First-principles data

[HISS] Si2Al3 (R-3m), on the lattice of Ga2Al3: calculated energy band gap = 0.00 eV
[optPBE-vdW] Mn2PtSn (F-43m) (remark: not the ground state): calculated energy band gap = 0.00 eV